{"formula": "NiAl3", "sg": "Pnma", "xc": "RPBE//rev-vdW-DF2", "remark": "not checked against measurements", "Gf at 200 °C (harmonic phonon calculation) [eV per atom]": -0.382, "Gf at 300 °C (harmonic phonon calculation) [eV per atom]": -0.379, "Gf at 400 °C (harmonic phonon calculation) [eV per atom]": -0.376}
{"formula": "V2P", "sg": "Pnma", "xc": "r²SCAN+rVV10//rev-vdW-DF2", "remark": "not checked against measurements", "ΔGf at T = 200 °C (harmonic, reference states: solid V, black P) [eV per atom]": -0.855, "ΔGf at T = 300 °C (harmonic, reference states: solid V, black P) [eV per atom]": -0.848, "ΔGf at T = 400 °C (harmonic, reference states: solid V, black P) [eV per atom]": -0.841}
{"formula": "Rh2B", "sg": "Pnma", "xc": "optB88-vdW//rev-vdW-DF2", "remark": "not checked against measurements", "Gf at 200 °C (harmonic phonon calculation) [eV per atom]": -0.213, "Gf at 300 °C (harmonic phonon calculation) [eV per atom]": -0.218, "Gf at 400 °C (harmonic phonon calculation) [eV per atom]": -0.224}
{"formula": "B82-Zr2Al", "sg": "P63/mmc", "xc": "RPBE//rev-vdW-DF2", "remark": "not checked against measurements", "Gf at 200 °C (harmonic phonon calculation) [eV per atom]": -0.335, "Gf at 300 °C (harmonic phonon calculation) [eV per atom]": -0.331, "Gf at 400 °C (harmonic phonon calculation) [eV per atom]": -0.327}
{"formula": "Nb3B2", "sg": "P4/mbm", "xc": "RPBE//rev-vdW-DF2", "remark": "not checked against measurements", "Gf at 200 °C (harmonic phonon calculation) [eV per atom]": -0.638, "Gf at 300 °C (harmonic phonon calculation) [eV per atom]": -0.633, "Gf at 400 °C (harmonic phonon calculation) [eV per atom]": -0.628}
{"formula": "WO2F2", "sg": "Cmcm", "xc": "optB88-vdW//rev-vdW-DF2", "remark": "not checked against measurements; has imaginary modes", "harmonic free energy of formation at 200 °C from solid W and O2 gas at 1 bar and F2 gas at 1 bar [eV per atom]": -2.293, "harmonic free energy of formation at 300 °C from solid W and O2 gas at 1 bar and F2 gas at 1 bar [eV per atom]": -2.227, "harmonic free energy of formation at 400 °C from solid W and O2 gas at 1 bar and F2 gas at 1 bar [eV per atom]": -2.162}
{"formula": "Cu2P7", "sg": "C2/m", "xc": "optB88-vdW//rev-vdW-DF2", "remark": "not checked against measurements", "ΔGf at T = 200 °C (harmonic, reference states: solid Cu, black P) [eV per atom]": -0.107, "ΔGf at T = 300 °C (harmonic, reference states: solid Cu, black P) [eV per atom]": -0.105, "ΔGf at T = 400 °C (harmonic, reference states: solid Cu, black P) [eV per atom]": -0.104}
{"formula": "TaBr5", "sg": "Pnma", "xc": "optB88-vdW//rev-vdW-DF2", "remark": "not checked against measurements", "Gibbs energy of formation, harmonic approximation, 200 °C, Br2 pressure 1 bar, from solid Ta [eV per atom]": -0.938, "Gibbs energy of formation, harmonic approximation, 300 °C, Br2 pressure 1 bar, from solid Ta [eV per atom]": -0.875, "Gibbs energy of formation, harmonic approximation, 400 °C, Br2 pressure 1 bar, from solid Ta [eV per atom]": -0.813}
{"formula": "Mn5Si3-type Zr5Si3", "sg": "P63/mcm", "xc": "r²SCAN+rVV10//rev-vdW-DF2", "remark": "not checked against measurements", "Gf at 200 °C (harmonic phonon calculation) [eV per atom]": -0.873, "Gf at 300 °C (harmonic phonon calculation) [eV per atom]": -0.869, "Gf at 400 °C (harmonic phonon calculation) [eV per atom]": -0.865}
{"formula": "sigma-phase Nb2Al", "xc": "rev-vdW-DF2", "remark": "not checked against measurements", "Gf at 200 °C (harmonic phonon calculation) [eV per atom]": -0.256, "Gf at 300 °C (harmonic phonon calculation) [eV per atom]": -0.250, "Gf at 400 °C (harmonic phonon calculation) [eV per atom]": -0.245}
{"formula": "PtI3", "sg": "C2/c", "xc": "rev-vdW-DF2", "remark": "not checked against measurements", "Gibbs energy of formation, harmonic approximation, 200 °C, I2 pressure 1 bar, from solid Pt [eV per atom]": -0.126, "Gibbs energy of formation, harmonic approximation, 300 °C, I2 pressure 1 bar, from solid Pt [eV per atom]": -0.066, "Gibbs energy of formation, harmonic approximation, 400 °C, I2 pressure 1 bar, from solid Pt [eV per atom]": -0.008}
{"formula": "ε-TaN", "sg": "P-62m", "xc": "r²SCAN+rVV10//rev-vdW-DF2", "remark": "not checked against measurements", "Gibbs energy of formation, harmonic approximation, 200 °C, N2 pressure 1 bar, from solid Ta [eV per atom]": -1.171, "Gibbs energy of formation, harmonic approximation, 300 °C, N2 pressure 1 bar, from solid Ta [eV per atom]": -1.119, "Gibbs energy of formation, harmonic approximation, 400 °C, N2 pressure 1 bar, from solid Ta [eV per atom]": -1.068}
{"formula": "Ta3B4", "sg": "Immm", "xc": "RPBE//rev-vdW-DF2", "remark": "not checked against measurements", "Gf at 200 °C (harmonic phonon calculation) [eV per atom]": -0.756, "Gf at 300 °C (harmonic phonon calculation) [eV per atom]": -0.753, "Gf at 400 °C (harmonic phonon calculation) [eV per atom]": -0.750}
{"formula": "α-Ta5Si3", "sg": "I4/mcm", "xc": "optB88-vdW//rev-vdW-DF2", "remark": "not checked against measurements", "Gf at 200 °C (harmonic phonon calculation) [eV per atom]": -0.491, "Gf at 300 °C (harmonic phonon calculation) [eV per atom]": -0.486, "Gf at 400 °C (harmonic phonon calculation) [eV per atom]": -0.481}
{"formula": "SiB3", "sg": "Imma", "xc": "rev-vdW-DF2", "remark": "not checked against measurements", "Gf at 200 °C (harmonic phonon calculation) [eV per atom]": -0.041, "Gf at 300 °C (harmonic phonon calculation) [eV per atom]": -0.041, "Gf at 400 °C (harmonic phonon calculation) [eV per atom]": -0.041}
{"formula": "MnP-type IrSi", "xc": "r²SCAN+rVV10//rev-vdW-DF2", "remark": "not checked against measurements; has imaginary modes", "Gf at 200 °C (harmonic phonon calculation) [eV per atom]": -0.732, "Gf at 300 °C (harmonic phonon calculation) [eV per atom]": -0.734, "Gf at 400 °C (harmonic phonon calculation) [eV per atom]": -0.736}